{"formula": "Bi3Se4", "sg": "R-3m", "xc": "r²SCAN+rVV10", "Bader partial charge averaged over Bi sites [e]": 0.99, "Bader partial charge averaged over Se sites [e]": -0.74}
{"formula": "SnGe", "sg": "P63mc", "xc": "DFT (r2SCAN)", "reflectance at 450 nm [%]": 53, "reflectance at 550 nm [%]": 47, "reflectance at 633 nm [%]": 44, "reflectance at 650 nm [%]": 44}
{"formula": "KAg2NpCl8", "sg": "P-1", "xc": "r²SCAN+rVV10", "μ0M [T]": 0.072}
{"formula": "Hg2SnSe4", "sg": "I-4", "xc": "r²SCAN+rVV10", "bandgap pressure coefficient αP [meV/GPa]": -16.8, "computed derivative of the band gap with respect to ln V [eV]": 0.59, "computed volume deformation potential of the minimum direct band gap [eV]": 0.59, "modulus of hydrostatic compression [GPa]": 35.0}
{"formula": "Rb2BePo2", "sg": "Ibam", "xc": "r²SCAN+rVV10", "Bader partial charge averaged over Rb sites [e]": 0.76, "Bader partial charge averaged over Be sites [e]": 1.44, "Bader partial charge averaged over Po sites [e]": -1.48}
{"formula": "Ag2CdPdF6", "sg": "C2/m", "xc": "DFT (r2SCAN)", "electric field gradient Vzz at Ag [×10²¹ V/m²]": -7.91, "electric field gradient asymmetry η at the silver nucleus": 0.14, "electric field gradient Vzz at Cd [×10²¹ V/m²]": -10.9, "electric field gradient asymmetry η at the cadmium nucleus": 0.71}
{"formula": "BaCaCdBr6", "sg": "P-31c", "xc": "r²SCAN+rVV10 shifted to the HSE06 gap", "direct-transition absorption onset at α = 1 × 10⁴ cm⁻¹ [eV]": 4.91, "computed offset of the absorption onset above the band gap [eV]": 0.05, "direct-transition absorption onset at α = 10 × 10⁴ cm⁻¹ [eV]": 5.21, "α_dir(589 nm) [per μm]": 0.00, "ideal solar cell efficiency for a 0.5 μm thick absorber with direct absorption only [%]": 0.0}
{"formula": "Fe3Co", "sg": "Cmmm", "xc": "DFT (r2SCAN)", "mean Bader basin volume V_Bader of Fe [Å³]": 11.3, "mean Bader basin volume V_Bader of Co [Å³]": 11.9}
{"formula": "VCoAl2", "sg": "P4/mmm", "xc": "DFT (r2SCAN)", "atomic volume [A^3/atom]": 13}
{"formula": "LiPbMnO4", "sg": "Imma", "xc": "r²SCAN+U", "electric field gradient Vzz at Mn [×10²¹ V/m²]": 2.26, "electric field gradient asymmetry η at the manganese nucleus": 0.35, "abs(CQ) for Mn [MHz]": 18.0, "Mn NQR frequency ν_NQR (highest line) [MHz]": 5.29}
{"formula": "Mn2PtAu6", "sg": "C2/m", "xc": "DFT (r2SCAN)", "atomic volume [A^3/atom]": 17}
{"formula": "VPd15Sn4", "sg": "P4/mmm", "xc": "DFT (r2SCAN)", "electric field gradient Vzz at V [×10²¹ V/m²]": -2.24, "electric field gradient asymmetry η at the vanadium nucleus": 0.00, "abs(CQ) for V [MHz]": 2.81, "V NQR frequency ν_NQR (highest line) [MHz]": 0.603}
{"formula": "ordered Zr2Ga2.5Al0.5", "sg": "P4/m", "xc": "DFT (r2SCAN)", "Zr 4d partial density of states at the Fermi level per eV per Zr atom": 0.83, "Ga 4s partial density of states at the Fermi level per eV per Ga atom": 0.032, "Ga 4p partial density of states at the Fermi level per eV per Ga atom": 0.20, "Al 3p partial density of states at the Fermi level per eV per Al atom": 0.21}
{"formula": "C22H28I2N4O2PtS2", "sg": "P-1", "xc": "r²SCAN+rVV10 shifted to the HSE06 gap", "real part of the refractive index at 589 nm with the electric field 41° off the a axis": 1.78, "refractive index for 589 nm light polarised at an angle of 40° to the b-axis": 2.00, "refractive index at 589 nm at 18° to the c axis": 2.02}
{"formula": "LiZnPSe4", "sg": "I-4", "xc": "r²SCAN+rVV10 shifted to the HSE06 gap", "RI (long-wavelength limit)": 2.39, "electronic dielectric constant": 5.73, "index of refraction at 589 nm": 2.54, "optical anisotropy Δn in the long-wavelength limit": 0.109, "birefringence Δn at 589 nm": 0.115, "Abbe number": 12}
{"formula": "Mg3ZrIr4", "sg": "P4/mmm", "xc": "DFT (r2SCAN)", "K0 [GPa]": 173}
{"formula": "C10H24N2O2", "sg": "P21", "xc": "r²SCAN+rVV10", "b-axis hole mass mh,b [m0]": 12}
{"formula": "La2YbRhO6", "sg": "P21/c", "xc": "DFT (r2SCAN)", "energy above the convex hull [meV/atom]": 10, "cohesive energy Ec [eV per atom]": 6.21, "mass density [g/cm³]": 7.97, "SOC-corrected formation energy [eV per atom]": -2.987}
{"formula": "Ca2TaPt3Si4", "sg": "P-4m2", "xc": "DFT (r2SCAN)", "small-sphere absorption in water over the 400–700 nm range [μm²/μm³]": 20, "small-sphere absorption in water over the 700–1350 nm range [μm²/μm³]": 5.4}
{"formula": "ScHf2CuAu2Zn3", "sg": "Amm2", "xc": "DFT (r2SCAN)", "DOS at EF with SOC [per eV per atom]": 0.57}
{"formula": "C16H18Cl2O2Sn", "sg": "P-1", "xc": "r²SCAN+rVV10 shifted to the HSE06 gap", "real part of the refractive index at 589 nm with the electric field 37° off the a axis": 1.72, "refractive index at 589 nm at 46° to the c axis": 1.82, "refractive index for 589 nm light polarised at an angle of 18° to the b-axis": 1.87}
{"formula": "Na3Sr3BiSb2", "sg": "P-62m", "xc": "r²SCAN+rVV10 shifted to the HSE06 gap", "computed offset of the absorption onset above the band gap [eV]": 0.28, "direct-transition absorption onset at α = 10 × 10⁴ cm⁻¹ [eV]": 2.11, "α_dir(589 nm) [per μm]": 9.9, "ideal solar cell efficiency for a 0.5 μm thick absorber with direct absorption only [%]": 25.8}
{"formula": "C6H4N2O6", "sg": "P21/c", "xc": "r²SCAN+rVV10", "mean Bader basin volume V_Bader of C [Å³]": 8.9, "mean Bader basin volume V_Bader of H [Å³]": 3.4, "mean Bader basin volume V_Bader of O [Å³]": 15.3, "mean Bader basin volume V_Bader of N [Å³]": 6.9}
{"formula": "TlLaTeS", "sg": "R-3m", "xc": "r²SCAN+rVV10", "electron DOS mass mde [m0]": 4.5, "effective density of states at the conduction band edge at room temperature [cm^-3]": 2.4e+20, "energy difference between the first and second conduction bands [eV]": 0.38, "effective mass (holes) [m0]": 0.56, "m*_DOS,h [m0]": 0.51, "effective DOS Nv (T = 300 K) [cm^-3]": 9.2e+18}
{"formula": "LaPtCuSn2", "sg": "P21/m", "xc": "DFT (r2SCAN)", "mean Bader basin volume V_Bader of La [Å³]": 23.1, "mean Bader basin volume V_Bader of Pt [Å³]": 26.3, "mean Bader basin volume V_Bader of Cu [Å³]": 17.1, "mean Bader basin volume V_Bader of Sn [Å³]": 22.1}
{"formula": "LaAg2Bi2", "sg": "Cmcm", "xc": "r²SCAN+rVV10", "wavelength of the reflectance dip [nm]": 510, "reflectance at the local minimum of the reflection spectrum [%]": 49}
{"formula": "Na2ZnO2", "sg": "P21/c", "xc": "DFT (r2SCAN)", "K/μ": 2.07, "speed of longitudinal sound waves [km/s]": 5.50, "shear-wave speed cs [km/s]": 2.98, "vm [km/s]": 3.33, "θD [K]": 422, "theoretical minimum κL [W/m-K]": 1.2}
{"formula": "Sc2CS", "sg": "P63/mmc", "xc": "DFT (r2SCAN)", "Sc 3d orbital occupancy per atom": 1.7, "C 2p orbital occupancy per atom": 3.6, "carbon 2p band centre (filled states only, Fermi level at zero) [eV]": -1.66, "S 3p orbital occupancy per atom": 4.8, "sulfur 3p band centre (filled states only, Fermi level at zero) [eV]": -3.80}
{"formula": "Np2AsH2Se", "sg": "P-3m1", "xc": "DFT (r2SCAN)", "DOS at EF with SOC [per eV per atom]": 0.69}
{"formula": "Tl4CdU3O12", "sg": "Im-3m", "xc": "DFT (r2SCAN)", "electric field gradient Vzz at Tl [×10²¹ V/m²]": 2.50, "electric field gradient asymmetry η at the thallium nucleus": 0.00, "electric field gradient Vzz at Cd [×10²¹ V/m²]": 0.00, "electric field gradient Vzz at U [×10²¹ V/m²]": 28.2, "electric field gradient asymmetry η at the uranium nucleus": 0.00}
{"formula": "Ba3YGa2O8", "sg": "C2/m", "xc": "r²SCAN shifted to the HSE06 gap", "direct-transition absorption onset at α = 1 × 10⁴ cm⁻¹ [eV]": 2.84, "computed offset of the absorption onset above the band gap [eV]": 0.20, "direct-transition absorption onset at α = 10 × 10⁴ cm⁻¹ [eV]": 3.10, "α_dir(589 nm) [per μm]": 0.00, "ideal solar cell efficiency for a 0.5 μm thick absorber with direct absorption only [%]": 6.0}
{"formula": "Cs5Au4I", "sg": "P4/mmm", "xc": "DFT (r2SCAN)", "Cs 5p orbital occupancy per atom": 6.0, "band center ε_5p − E_VBM of occupied Cs states [eV]": -8.52, "Au 5d orbital occupancy per atom": 10, "band center ε_5d − E_VBM of occupied Au states [eV]": -2.04, "I 5p orbital occupancy per atom": 5.7, "band center ε_5p − E_VBM of occupied I states [eV]": -1.85}